{"compound": "monoclinic EuSc3(BO3)4", "space_group": "C2/c", "method": "DFT-r2SCAN", "net magnetization [μB/atom]": 0.30}
{"compound": "monoclinic K2NaPaSe4", "space_group": "P2/m", "method": "r2SCAN+rVV10", "convex hull distance ΔE_hull [meV per atom]": 19, "cohesive energy of the solid [eV atom⁻¹]": 4.15, "mass density [g cm⁻³]": 4.61, "heat of formation with spin-orbit effects included [eV atom⁻¹]": -1.573}
{"compound": "triclinic PdGaF6", "space_group": "P-1", "method": "r2SCAN shifted to the HSE06 gap", "E_onset (direct absorption, α = 1/μm) [eV]": 2.79, "calculated E_onset − E_g [eV]": 0.04, "E_onset (direct absorption, α = 10/μm) [eV]": 3.93, "α_direct at λ = 589 nm [per μm]": 0.00, "photovoltaic efficiency limit of a 0.5 μm film from direct optical transitions [%]": 5.3}
{"compound": "hexagonal PtIn3Ga3Ge2", "space_group": "P-62m", "method": "DFT-r2SCAN", "main component V_zz of the EFG tensor at In [×10²¹ V/m²]": -9.57, "η_Q(In)": 0.34, "In quadrupolar coupling magnitude [MHz]": 179, "highest NQR transition frequency for In [MHz]": 29.5, "main component V_zz of the EFG tensor at Ga [×10²¹ V/m²]": -3.44, "η_Q(Ga)": 0.99}
{"compound": "monoclinic Ba3Ca2Si2N6", "space_group": "C2/c", "method": "DFT-r2SCAN", "Pugh's ratio B/G": 2.35, "P-wave velocity V_P [km s⁻¹]": 5.28, "transverse sound velocity [km s⁻¹]": 2.75, "mean sound speed [km s⁻¹]": 3.08, "T_Debye [K]": 355, "κ_ph,min [W/(m K)]": 0.90}
{"compound": "tetragonal Hf2TaGa2", "space_group": "P4/mbm", "method": "DFT-r2SCAN", "fractional change in magnetic moment per fractional change in volume": 12.1, "bulk modulus of elasticity [GPa]": 146}
{"compound": "tetragonal SrIrAuGa2", "space_group": "P4/nmm", "method": "DFT-r2SCAN", "450 nm reflectance [%]": 64, "550 nm reflectance [%]": 63, "633 nm reflectance [%]": 63, "650 nm reflectance [%]": 63}
{"compound": "monoclinic La4COS2", "space_group": "P2/m", "method": "DFT-r2SCAN", "average interband contribution to Im(ε) in the 800–2500 nm range": 8.9}
{"compound": "orthorhombic Ba8InSn2", "space_group": "Immm", "method": "DFT-r2SCAN", "net magnetization [μB/atom]": 0.23}
{"compound": "TaPdP2", "space_group": "Pnma", "method": "DFT-r2SCAN", "unscreened Drude ħω_p [eV]": 3.02, "lowest bare plasma energy over all polarisations [eV]": 2.42, "lowest plasmon frequency [eV]": 20.72, "total solar absorptance of an opaque surface [%]": 46, "T_vis of a 10 nm film [%]": 25, "hyperbolic spectral bandwidth Δ(ħω) [eV]": 0.00}
{"compound": "orthorhombic Y2MoO5", "space_group": "Pnma", "method": "DFT-HSE06", "calculated energy band gap [eV]": 2.29}
{"compound": "LaMnO4", "space_group": "I41/amd", "method": "r2SCAN+U", "convex hull distance ΔE_hull [meV per atom]": 77, "mass density [g cm⁻³]": 4.78}
{"compound": "tetragonal ScMgIr4Ga2", "space_group": "P4/mmm", "method": "DFT-r2SCAN", "cell volume per atom [Å3/atom]": 14.5}
{"compound": "orthorhombic In5Ga", "space_group": "Cmmm", "method": "DFT-r2SCAN", "CIELAB lightness L*": 96, "a* value": 0.00, "CIELAB b* (+ yellow, − blue)": 0.00, "C*_ab": 0.00}
{"compound": "trigonal Sr4Rh2HfO9", "space_group": "P321", "method": "DFT-r2SCAN", "electron effective mass [m_e]": 7.50}
{"compound": "orthorhombic Ca2CdBiP", "space_group": "Cmc21", "method": "r2SCAN+rVV10", "cell volume per atom [Å3/atom]": 27.1}